Calculated properties

KSrBi in Pnma
functional: r2SCAN+rVV10
energy above hull: 0.0 meV/atom
cohesive energy: 2.69 eV/atom
density: 4.53 g/cm³
formation energy with spin-orbit coupling: -0.866 eV/atom